DFT results

We ran DFT-r2SCAN on the SiGe (001)/ZrGe2 interface and found that its interfacial energy per unit area (γ_int) is 1.02 J m-2.

When the Pb2As2Te5 bilayer is calculated with r²SCAN+rVV10 (remark: this method failed a lab check: work of separation), the W_sep is 0.355 J m-2.